Calculated properties

With HSE06, we obtain for Hf on the Al site adjacent to Cl on the O site in α-Al₂O₃ (charge +1, spin 1/2, about C1 symmetry, nucleus: O with 3 Al at 1.85 to 2.05 Å and 1 Hf at 2.18 Å, 2.18 Å from the atom with the most spin) an isotropic ¹⁷O hyperfine constant A_iso of -3.70 MHz, an anisotropic ¹⁷O hyperfine coupling constant b (A∥ = a + 2b) of -3.84 MHz, a ¹⁷O quadrupole coupling constant of 2.27 MHz, a η of 0.85, a ∫(ρ↑ − ρ↓) dV over the atom's Voronoi cell of 0.043 electrons and a net p-electron spin within the atom's projector augmented-wave sphere of 0.008 electrons. Calculations on Y on the Hf site adjacent to La on the Hf site in m-HfO₂ (charge -1, spin 1/2, about C1 symmetry, nucleus: O with 1 O at 2.13 Å, 3 Hf at 2.20 to 2.21 Å and 1 Y at 2.46 Å, 2.13 Å from the atom with the most spin) with DD-PBE0 on HSE06 geometries (remark: this charge is never the stable one) yield an isotropic ¹⁷O hyperfine constant A_iso of -66.0 MHz, an anisotropic ¹⁷O hyperfine coupling constant b (A∥ = a + 2b) of -63.0 MHz, a ¹⁷O quadrupole coupling constant of -5.92 MHz and a ∫(ρ↑ − ρ↓) dV over the atom's Voronoi cell of 0.384 electrons. Calculations on La on Zr's site next to Sc on Zr's site in monoclinic ZrO2 (P21/c) (charge -1, spin 1/2, about C1 symmetry, nucleus: O with 1 Sc at 2.04 Å, 1 Zr at 2.09 Å, 1 O at 2.12 Å and 1 La at 2.37 Å, with the most spin) with HSE06 (remark: this charge is never the stable one) yield an isotropic ¹⁷O hyperfine constant A_iso of -60.8 MHz, an anisotropic ¹⁷O hyperfine coupling constant b (A∥ = a + 2b) of -79.1 MHz, a ¹⁷O quadrupole coupling constant of -8.20 MHz, a η of 0.29, a ∫(ρ↑ − ρ↓) dV over the atom's Voronoi cell of 0.486 electrons and a PAW-sphere s spin population of the atom of 0.011 electrons.